First-principles data

formula  space group  system  functional  average DOS within approximately ±0.2 eV of the Fermi level [states/eV per atom]
Hf4AuC2P  P-6m2  (11-20) surface, 8.3 Å film  r²SCAN  0.274